Computed values

compound, system, functional, remark, molecular adsorption energy (negative if bound) [eV]
amorphous Si3N4 with 4.3 F and 4.3 NH per nm², "RuO4 adsorbed, 1.16 nm² cell", rev-vdW-DF2//r2SCAN+rVV10, not checked against measurements; one patch of a glass that a learned potential made; the slab has a lower form, -0.47
clean W(110), "methoxo(methyl)bis(methylcyclopentadienyl)hafnium adsorbed on a full inhibitor layer of butylphosphonic acid (bound by BuPO3H2 → PC4H10O3* + ½ H2; 5.4 per nm²), less one molecule per cell,, A = 1.48 nm² per cell", optB88-vdW//r2SCAN+rVV10, not checked against measurements; the reference layer relaxed to a lower form, -0.87
bare noncrystalline Al2O3, "bis(ethylcyclopentadienyl)ruthenium adsorbed on a full inhibitor layer of (dimethylamino)trimethylsilane (bound by SiMe3(NMe2) → SiC4H12N* + CH3*; 0.9 per nm²), A = 1.11 nm² per cell", rev-vdW-DF2//r2SCAN+rVV10, not checked against measurements; one patch of a glass that a learned potential made, -1.12
non-crystalline SiO2 with 4.1 surface OH groups per square nanometer, "HfCl4 adsorbed on a full inhibitor layer of 1,3-diisopropylimidazol-2-ylidene (bound by IiPr + H* → C9H17N2*; 0.7 per nm²), A = 1.45 nm² per cell", ωB97M-V//r2SCAN+rVV10, not checked against measurements; includes a rearrangement of the surface; one patch of a glass that a learned potential made; the slab has a lower form, -2.69